Compound  Space group  Method  Result  experimental value
UOI  P4/nmm  r2SCAN+D4  density 8.32 g/cm³  -
PdRb2I3Br  Amm2  r2SCAN+rVV10  density 4.21 g/cm³; energy above competing phases 32 meV/atom; cohesive energy 2.85 eV/atom  -
Cs2CdIBr3  P4/nmm  DFT-r2SCAN  density 4.30 g/cm³; energy above competing phases 0 meV/atom; cohesive energy 2.69 eV/atom  -
ScCrReB<sub>6</sub>  Pmma  DFT-PBE  density 7.05 g/cm³; energy above competing phases 154 meV/atom; cohesive energy 6.42 eV/atom; states at Fermi level 0.33 per eV per atom  -
Cs<sub>2</sub>PbF<sub>6</sub>  P-3m1  r2SCAN+rVV10  density 5.67 g/cm³; energy above competing phases -64 meV/atom; cohesive energy 3.81 eV/atom  -
vacancy-ordered double perovskite caesium hexachlorogermanate  -  DFT-PBE  density 3.08 g/cm³; energy above competing phases -21 meV/atom; cohesive energy 2.98 eV/atom  density = 3.45 g/cm³ ((NH4)2PtCl6 type, single crystal)
Fe<sub>2</sub>CrVO<sub>6</sub>  R-3  DFT-r2SCAN  density 5.21 g/cm³; energy above competing phases 8 meV/atom; cohesive energy 5.57 eV/atom  -
AlAsO4  I-4  DFT-r2SCAN  density 2.82 g/cm³; energy above competing phases 13 meV/atom; cohesive energy 5.13 eV/atom  AlAsO4 (P3121): density = 3.25 g/cm³
CsKO<sub>2</sub>  Imm2  DFT-r2SCAN  density 3.67 g/cm³; energy above competing phases 30 meV/atom; cohesive energy 2.94 eV/atom  -
Mn<sub>7</sub>Br<sub>13</sub>  P3  r2SCAN+U+rVV10  density 4.37 g/cm³; energy above competing phases 109 meV/atom  -
LiNbSe<sub>2</sub>  P31m  DFT-r2SCAN  density 5.63 g/cm³; cohesive energy 4.46 eV/atom  -
LaCd3Bi3  P63/mmc  DFT-r2SCAN  density 7.70 g/cm³; energy above competing phases 50 meV/atom; cohesive energy 2.34 eV/atom; states at Fermi level 0.02 per eV per atom  -
Na3VO4  Pmn21  DFT-r2SCAN  density 2.61 g/cm³; energy above competing phases -82 meV/atom; cohesive energy 4.75 eV/atom  Na3VO4 (cubic): density = 2.722 g/cm³
Re8In2P  P4/mmm  DFT-r2SCAN  density 16.60 g/cm³; energy above competing phases 641 meV/atom; cohesive energy 5.67 eV/atom; states at Fermi level 0.81 per eV per atom  -
LiMo<sub>2</sub>S<sub>4</sub>F  P3m1  r2SCAN+rVV10  density 4.46 g/cm³; energy above competing phases 43 meV/atom; cohesive energy 4.85 eV/atom  -
LiGaSnF<sub>6</sub>  R3  DFT-r2SCAN  density 4.23 g/cm³; cohesive energy 4.20 eV/atom  -